Calculated properties

[DFT (r2SCAN)] monoclinic B1 Fe6 P1 (C2, no. 5): minimum iron–boron bond distance d_min = 2.14 Å, minimum iron–phosphorus bond distance d_min = 2.26 Å
[r²SCAN+rVV10 shifted to the HSE06 gap] triclinic PbC₂O₄ (lead(II) oxalate) (P1̄, no. 2): threshold energy for direct absorption of 1 per micrometer = 4.20 eV, theoretical offset of the absorption onset above the band gap = 0.04 eV, threshold energy for direct absorption of 10 per micrometer = 5.78 eV, absorption coefficient at 589 nm from direct transitions = 0.00 per μm, limiting efficiency of a 0.5-micrometre-thick solar cell based on the direct absorption spectrum = 0.0 %
[r²SCAN+rVV10] C14H14ClN3O2 (P21): number of 2p electrons per nitrogen atom in filled states = 3.1, barycentre of the filled part of the N 2p band referenced to the valence band edge Ev = -4.56 eV, number of 3p electrons per chlorine atom in filled states = 5.1, barycentre of the filled part of the Cl 3p band referenced to the valence band edge Ev = -3.02 eV
[DFT (r2SCAN)] trigonal Hf2 Rh3 Sn1 (P3̄m1, no. 164): free-carrier plasma energy without interband screening = 3.79 eV, lowest bare plasma energy over all polarisations = 3.70 eV, lowest-energy plasmon = 13.68 eV, solar energy absorption of an opaque layer = 51 %, luminous transmittance T_lum for a 10 nm thin film = 35 %, width of the hyperbolic frequency range = 0.00 eV